Calculated properties

Cu3Ni2VO6 [No. 12], double counting: following, bands: r2scan, kelvin: 600, wavelength: 633
functional: r2SCAN+DMFT at 600 K with no U on the anions
DMFT-calculated reflectivity R at λ = 633 nm: 22 %
optical absorption coefficient α at λ = 633 nm (DMFT): 12.7 per μm
photon energy at α = 5 × 10⁴ cm⁻¹ for an insulator in DMFT: 1.3 eV
DMFT-calculated solar absorptivity of the insulator at a film thickness of 200 nm: 73 %

TiNbO4 [No. 7], double counting: following, bands: r2scan, kelvin: 600, wavelength: 633
functional: r2SCAN+DMFT at 600 K with no U on the anions
DMFT-calculated reflectivity R at λ = 633 nm: 16 %
optical absorption coefficient α at λ = 633 nm (DMFT): 6.3 per μm
photon energy at α = 5 × 10⁴ cm⁻¹ for an insulator in DMFT: 1.1 eV
DMFT-calculated solar absorptivity of the insulator at a film thickness of 200 nm: 59 %

CrVWO6 [No. 102], double counting: following, bands: r2scan, kelvin: 600, wavelength: 633
functional: r2SCAN+DMFT at 600 K with no U on the anions
DMFT-calculated reflectivity R at λ = 633 nm: 22 %
optical absorption coefficient α at λ = 633 nm (DMFT): 12.9 per μm
photon energy at α = 5 × 10⁴ cm⁻¹ for an insulator in DMFT: 1.2 eV
DMFT-calculated solar absorptivity of the insulator at a film thickness of 200 nm: 78 %

CoRhIrS4 [No. 74], double counting: following, bands: r2scan, kelvin: 600, wavelength: 633
functional: r2SCAN+DMFT at 600 K with no U on the anions
DMFT-calculated reflectivity R at λ = 633 nm: 38 %
optical absorption coefficient α at λ = 633 nm (DMFT): 27.0 per μm
photon energy at α = 5 × 10⁴ cm⁻¹ for an insulator in DMFT: 0.7 eV
DMFT-calculated solar absorptivity of the insulator at a film thickness of 200 nm: 93 %